compound  space group  system  functional  remark  result
palladium sulfide (Pd3S)  #63  structure optimized with r2SCAN, axes chosen so that a > c > b  DFT-HSE06  -  ballistic-limit conductance per cross-sectional area, current crossing the (001) plane 0.216 ×10¹⁵ S/m²; ballistic-limit conductance per cross-sectional area, current crossing the (100) plane 0.331 ×10¹⁵ S/m²; ballistic-limit conductance per cross-sectional area, current crossing the (010) plane 0.186 ×10¹⁵ S/m²; ballistic-limit conductance per cross-sectional area, current crossing the (110) plane 0.264 ×10¹⁵ S/m²; ballistic-limit conductance per cross-sectional area, current crossing the (101) plane 0.272 ×10¹⁵ S/m²; ballistic-limit conductance per cross-sectional area, current crossing the (011) plane 0.197 ×10¹⁵ S/m²
tantalum ruthenium telluride (TaRuTe4)  #31  crystal structure from r²SCAN, cell edges a, b, c in order of increasing length  DFT-PBEsol  without dispersion, so weakly bound layers or chains may lie too far apart  ballistic-limit conductance per cross-sectional area, current crossing the (001) plane 0.0624 ×10¹⁵ S/m²; ballistic-limit conductance per cross-sectional area, current crossing the (100) plane 0.242 ×10¹⁵ S/m²; ballistic-limit conductance per cross-sectional area, current crossing the (010) plane 0.0868 ×10¹⁵ S/m²; ballistic-limit conductance per cross-sectional area, current crossing the (110) plane 0.233 ×10¹⁵ S/m²; ballistic-limit conductance per cross-sectional area, current crossing the (101) plane 0.234 ×10¹⁵ S/m²; ballistic-limit conductance per cross-sectional area, current crossing the (011) plane 0.0832 ×10¹⁵ S/m²
lanthanum palladium phosphide (LaPdP)  #194  r2SCAN-relaxed structure  DFT-r2SCAN  -  ballistic-limit conductance per cross-sectional area, current crossing the (0001) plane 0.0600 ×10¹⁵ S/m²; ballistic-limit conductance per cross-sectional area, current crossing the (10-10) plane 0.127 ×10¹⁵ S/m²; ballistic-limit conductance per cross-sectional area, current crossing the (11-20) plane 0.126 ×10¹⁵ S/m²; ballistic-limit conductance per cross-sectional area, current crossing the (10-11) plane 0.119 ×10¹⁵ S/m²
intermetallic SrIn  #43  r²SCAN geometry, c < a < b setting  r²SCAN with spin–orbit coupling  its Fermi surface is small, so slight doping could change this greatly  ballistic-limit conductance per cross-sectional area, current crossing the (001) plane 0.0354 ×10¹⁵ S/m²; ballistic-limit conductance per cross-sectional area, current crossing the (100) plane 0.0628 ×10¹⁵ S/m²; ballistic-limit conductance per cross-sectional area, current crossing the (010) plane 0.0431 ×10¹⁵ S/m²; ballistic-limit conductance per cross-sectional area, current crossing the (110) plane 0.0608 ×10¹⁵ S/m²; ballistic-limit conductance per cross-sectional area, current crossing the (101) plane 0.0504 ×10¹⁵ S/m²; ballistic-limit conductance per cross-sectional area, current crossing the (011) plane 0.0366 ×10¹⁵ S/m²
copper arsenide (Cu2As)  #129  -  DFT-PBEsol  not checked against measurements  ballistic-limit conductance per cross-sectional area, current crossing the (001) plane 0.650 ×10¹⁵ S/m²; ballistic-limit conductance per cross-sectional area, current crossing the (100) plane 0.786 ×10¹⁵ S/m²; ballistic-limit conductance per cross-sectional area, current crossing the (110) plane 0.782 ×10¹⁵ S/m²; ballistic-limit conductance per cross-sectional area, current crossing the (101) plane 0.740 ×10¹⁵ S/m²; ballistic-limit conductance per cross-sectional area, current crossing the (111) plane 0.761 ×10¹⁵ S/m²; direction-averaged specific Sharvin conductance 0.744 ×10¹⁵ S/m²
zirconium aluminum carbide (Zr2Al4C5)  #166  r2SCAN-relaxed structure  DFT-PBEsol  -  ballistic-limit conductance per cross-sectional area, current crossing the (0001) plane 0.100 ×10¹⁵ S/m²; ballistic-limit conductance per cross-sectional area, current crossing the (10-10) plane 0.261 ×10¹⁵ S/m²; ballistic-limit conductance per cross-sectional area, current crossing the (11-20) plane 0.264 ×10¹⁵ S/m²; ballistic-limit conductance per cross-sectional area, current crossing the (10-11) plane 0.260 ×10¹⁵ S/m²
intermetallic LaAuAl  #62  structure optimized with r2SCAN, axes chosen so that a > c > b  r²SCAN with spin–orbit coupling  -  ballistic-limit conductance per cross-sectional area, current crossing the (001) plane 0.314 ×10¹⁵ S/m²; ballistic-limit conductance per cross-sectional area, current crossing the (100) plane 0.358 ×10¹⁵ S/m²; ballistic-limit conductance per cross-sectional area, current crossing the (010) plane 0.383 ×10¹⁵ S/m²; ballistic-limit conductance per cross-sectional area, current crossing the (110) plane 0.377 ×10¹⁵ S/m²; ballistic-limit conductance per cross-sectional area, current crossing the (101) plane 0.352 ×10¹⁵ S/m²; ballistic-limit conductance per cross-sectional area, current crossing the (011) plane 0.363 ×10¹⁵ S/m²
sodium aluminum germanide (NaAlGe)  #129  r2SCAN-relaxed structure  r²SCAN with spin–orbit coupling  -  ballistic-limit conductance per cross-sectional area, current crossing the (001) plane 0.0161 ×10¹⁵ S/m²; ballistic-limit conductance per cross-sectional area, current crossing the (100) plane 0.0814 ×10¹⁵ S/m²; ballistic-limit conductance per cross-sectional area, current crossing the (110) plane 0.0865 ×10¹⁵ S/m²; ballistic-limit conductance per cross-sectional area, current crossing the (101) plane 0.0723 ×10¹⁵ S/m²; ballistic-limit conductance per cross-sectional area, current crossing the (111) plane 0.0807 ×10¹⁵ S/m²